{"compound": "CoCu3", "space_group": "C2/m", "method": "r2SCAN", "DOS near EF (about ±0.2 eV) [states/eV per atom]": 0.451, "average Fermi velocity [10⁵ m/s]": 5.066, "spin polarization near the Fermi level [%]": -38.73, "highest spin magnetic moment among all atomic sites [μ_B]": 1.941}
{"compound": "orthorhombic Ti2MoGe6", "space_group": "C222, #21", "system": "(0 0 1) facet, 20.1 Å thin film", "method": "r2SCAN", "DOS near EF (about ±0.2 eV) [states/eV per atom]": 0.554}
{"compound": "orthorhombic NbW2Mo", "space_group": "Immm, #71", "system": "(0 1 0) facet, 6.7 Å thin film", "method": "r²SCAN+SOC", "DOS near EF (about ±0.2 eV) [states/eV per atom]": 0.927}
{"compound": "tetragonal SrAg5In", "space_group": "I-4m2, #119", "system": "(1 0 0) facet, 7.2 Å thin film", "method": "r2SCAN", "DOS near EF (about ±0.2 eV) [states/eV per atom]": 0.334}
{"compound": "CrB-type yttrium monosilicide", "system": "(0 0 1) facet, 5.7 Å thin film", "method": "PBEsol", "DOS near EF (about ±0.2 eV) [states/eV per atom]": 1.159}
{"compound": "cubic WPt12", "space_group": "Im-3, #204", "system": "(0 0 1) facet, 11.1 Å thin film", "method": "r2SCAN", "DOS near EF (about ±0.2 eV) [states/eV per atom]": 1.138}
{"compound": "CeCo2Ge2", "space_group": "I4/mmm", "method": "rMS-RPBEl", "DOS near EF (about ±0.2 eV) [states/eV per atom]": 1.128, "spin polarization near the Fermi level [%]": 38.96, "highest spin magnetic moment among all atomic sites [μ_B]": 0.522}
{"compound": "monoclinic Ba4PdAu", "space_group": "C2/c, #15", "system": "(0 0 1) facet, 6.4 Å thin film", "method": "HSE06", "DOS near EF (about ±0.2 eV) [states/eV per atom]": 0.801}
{"compound": "cubic ScZrRu2", "space_group": "Fm-3m, #225", "system": "(1 1 0) facet, 6.8 Å thin film", "method": "r2SCAN", "DOS near EF (about ±0.2 eV) [states/eV per atom]": 0.985}
{"compound": "orthorhombic Au3Sb2", "space_group": "Pbam, #55", "system": "(0 1 0) facet, 16.8 Å thin film", "method": "LDA", "remark": "doubtful", "DOS near EF (about ±0.2 eV) [states/eV per atom]": 0.409}
{"compound": "half-Heusler YbPdBi", "method": "r2SCAN", "remark": "doubtful", "DOS near EF (about ±0.2 eV) [states/eV per atom]": 5.866, "average Fermi velocity [10⁵ m/s]": 0.564}
{"compound": "monoclinic Ba2Cu2BiS5", "space_group": "C2/m, #12", "system": "(0 1 0) facet, 4.0 Å thin film", "method": "EV93", "DOS near EF (about ±0.2 eV) [states/eV per atom]": 0.529}
{"compound": "orthorhombic Nb2B3", "space_group": "Cmcm, #63", "system": "(0 0 1) facet, 4.7 Å thin film", "method": "r²SCAN+SOC", "remark": "doubtful", "DOS near EF (about ±0.2 eV) [states/eV per atom]": 0.405}
{"compound": "tetragonal PdAu2In", "space_group": "I-4m2, #119", "method": "r²SCAN+D3(BJ)", "DOS near EF (about ±0.2 eV) [states/eV per atom]": 0.365, "average Fermi velocity [10⁵ m/s]": 9.423}
{"compound": "orthorhombic Ta8Pt", "space_group": "Fmmm, #69", "system": "(0 0 1) facet, 6.8 Å thin film", "method": "PBEsol", "DOS near EF (about ±0.2 eV) [states/eV per atom]": 1.327}
{"compound": "SrPd4Bi2", "system": "slab cut parallel to the (001) plane, approximately 11 Å thick, indexed in the ordered unit cell, with Sn on the outermost Bi sites", "method": "PBEsol", "DOS near EF (about ±0.2 eV) [states/eV per atom]": 0.568}